First-principles data

Ga5In2As7 in No. 160; r2SCAN; computed smallest direct gap 0.305 eV